DFT results

DFT (LDA) predicts that the (110) facet of ThNiSi (space group I4<sub>1</sub>md, No. 109) (10.0 Å slab) has a DOS within ~0.2 eV of E<sub>F</sub> of 0.981 states/eV per atom. BLYP predicts that eta-AuSn<sub>4</sub> (space group Ccce, No. 68) has a DOS within ~0.2 eV of E<sub>F</sub> of 0.447 states/eV per atom. SOGGA gives the (0001) facet of Co<sub>2</sub>Ni<sub>3</sub>Cu (space group P-3m1, No. 164) (18.2 Å slab) a DOS within ~0.2 eV of E<sub>F</sub> of 1.264 states/eV per atom, a spin polarization around the Fermi energy of -69.56 % and a largest local spin magnetic moment μ<sub>spin</sub> of 1.714 μ_B. vdW-DF-cx predicts that the (110) facet of PtAuAg<sub>2</sub> (space group Pmm2, No. 25) (6.9 Å slab) has a DOS within ~0.2 eV of E<sub>F</sub> of 0.347 states/eV per atom. DFT-PBEsol gives the (101) facet of SrNi<sub>2</sub>Ge<sub>2</sub> (space group I4/mmm, No. 139) (7.6 Å slab) a DOS within ~0.2 eV of E<sub>F</sub> of 0.625 states/eV per atom. HSEsol predicts that the (110) surface of Ta4Ru3Al (space group P4/mmm) (6.3 Å film) has a DOS within ~0.2 eV of E<sub>F</sub> of 0.494 states/eV per atom. DFT-r2SCAN gives the (11-20) surface of BaNiGe2 (space group R-3m) (6.1 Å film) a DOS within ~0.2 eV of E<sub>F</sub> of 0.627 states/eV per atom. MS-B86bl gives the (101) facet of Ti<sub>5</sub>Sb<sub>3</sub> (space group I4/mcm, No. 140) (9.6 Å slab) a DOS within ~0.2 eV of E<sub>F</sub> of 0.930 states/eV per atom. r2SCAN+D3(BJ) predicts that a two-dimensional crystal of beta-technetium(III) chloride (layer number N = 1) has a DOS within ~0.2 eV of E<sub>F</sub> of 0.763 states/eV per atom. DFT-r2SCAN predicts that the (100) surface of HfMo2Ga2 (space group P4/mbm) (10.3 Å film) has a DOS within ~0.2 eV of E<sub>F</sub> of 0.651 states/eV per atom. DFT-PBEsol gives the (100) facet of AgAl (space group P4/nmm, No. 129) (5.7 Å slab) a DOS within ~0.2 eV of E<sub>F</sub> of 0.399 states/eV per atom. DFT-r2SCAN gives Ta<sub>5</sub>VMo<sub>4</sub> (space group P4/mmm, No. 123) a DOS within ~0.2 eV of E<sub>F</sub> of 0.875 states/eV per atom. r2SCAN+rVV10 gives the (0001) facet of Sc<sub>4</sub>Co<sub>2</sub>Au (space group R-3m, No. 166) (7.1 Å slab) a DOS within ~0.2 eV of E<sub>F</sub> of 0.766 states/eV per atom. DFT-PBEsol gives the (100) facet of Ti<sub>6</sub>C<sub>2</sub>N (space group P4<sub>2</sub>/mnm, No. 136) (9.9 Å slab) a DOS within ~0.2 eV of E<sub>F</sub> of 0.722 states/eV per atom. HISS gives a (001) film of Ni2Al5 (about 10 Å thick, with Ga for the outermost Al) a DOS within ~0.2 eV of E<sub>F</sub> of 0.294 states/eV per atom. DFT-HSE06 gives the (100) facet of Fe<sub>3</sub>Al<sub>2</sub> (space group Fdd2, No. 43) (4.3 Å slab) (remark: doubtful: the cell's symmetry or starting geometry may have kept it from a lower structure) a DOS within ~0.2 eV of E<sub>F</sub> of 0.353 states/eV per atom, a spin polarization around the Fermi energy of -33.98 % and a largest local spin magnetic moment μ<sub>spin</sub> of 3.044 μ_B.